Computed values

Task: estimate the LAK result for AlRuGa (space group Pmmm).
Answer: calculated bandgap energy 0.00 eV

Task: estimate the rVV10 result for AcF$_{2}$I (space group P$\bar{3}$m1) (-0.8% [1$\bar{1}$00] uniaxial strain).
Answer: calculated bandgap energy 4.11 eV

Task: estimate the rVV10 result for ScAs$_{3}$Se$_{4}$Te$_{2}$ (space group Cm).
Answer: calculated bandgap energy 0.28 eV

Q: What does hybrid DFT (HSE06) give for BaPt$_{2}$Zn$_{2}$ (space group I4/mmm) (at 2 GPa)?
A: The calculated bandgap energy is 0.00 eV.

Q: What does DD-PBE0 give for KTaF$_{6}$ (space group R$\bar{3}$) (keeping the TlTaF$_{6}$ lattice)?
A: The calculated bandgap energy is 14.04 eV.

Q: What does DFT (PBEsol) give for CsCaAs (space group P4/nmm)?
A: The calculated bandgap energy is 1.54 eV.

Task: estimate the hybrid DFT (HSE06) result for ErMnIr4 (space group F-43m) (on the lattice of ErMnCo4).
Answer: calculated bandgap energy 0.00 eV

Q: What does DFT (r2SCAN) give for RuLaBa2O6 (space group P-1, triclinic) (+1% biaxial strain in the (100) plane) (remark: not the ground state)?
A: The calculated bandgap energy is 1.00 eV.

Task: estimate the HISS result for TiWNbC3 (space group P3m1).
Answer: calculated bandgap energy 0.00 eV

Q: What does hybrid DFT (HSE06) give for Y3Sc2AlN6 (space group Cmmm)?
A: The calculated bandgap energy is 1.27 eV.

Task: estimate the hybrid DFT (HSE06) result for Pb$_{2}$SnZnSe$_{4}$ (space group Pm).
Answer: calculated bandgap energy 1.61 eV

Task: estimate the mTASK result for Na$_{2}$YBiTe$_{4}$ (space group P2/m) (+2% (100) biaxial strain).
Answer: calculated bandgap energy 2.32 eV

Q: What does hybrid DFT (HSE06) give for Li$_{5}$NBr$_{2}$ (space group Immm) (sheared by +1.12% between the [010] and [100] axes)?
A: The calculated bandgap energy is 3.36 eV.

Task: estimate the HSE06+D3(BJ) result for ZrS$_{2}$ (space group R$\bar{3}$m) (+1% (0001) biaxial strain).
Answer: calculated bandgap energy 1.65 eV
Measurements on unstrained ZrS2 (1T, P-3m1) find a band gap of 1.68 eV.

Q: What does DFT (LDA) give for InB4NAs4 (space group R3m)?
A: The calculated bandgap energy is 0.27 eV.

Task: estimate the HISS result for AuAgF$_{6}$ (space group R$\bar{3}$).
Answer: calculated bandgap energy 3.28 eV

Task: estimate the DFT (r2SCAN) result for Cd$_{2}$STe (space group R3m).
Answer: calculated bandgap energy 0.41 eV

Q: What does TASK give for YNbSe$_{4}$ (space group C2/c) (+1% (010) biaxial strain)?
A: The calculated bandgap energy is 0.45 eV.

Q: What does DFT (LDA) give for NaCrTiS$_{4}$ (space group Cm) (at 5 GPa) (remark: doubtful: the gap is so narrow that the bands may be crossed or inverted)?
A: The calculated bandgap energy is 0.04 eV.

Q: What does HISS give for Rh$_{4}$As$_{4}$Te$_{3}$S (space group Cm) (remark: doubtful)?
A: The calculated bandgap energy is 0.27 eV.

Q: What does hybrid DFT (HSE06) give for MgAl$_{2}$O$_{4}$ spinel?
A: The calculated bandgap energy is 7.18 eV.

Task: estimate the DFT (r2SCAN) result for L12 NbIr$_{3}$.
Answer: calculated bandgap energy 0.00 eV

Q: What does DFT (r2SCAN) give for MgZn4Se4Te (space group Imm2) (on the lattice of CdZn4Se4Te)?
A: The calculated bandgap energy is 1.56 eV.

Q: What does DFT (PBEsol) give for Ga2STe2 (space group Imm2)?
A: The calculated bandgap energy is 1.23 eV.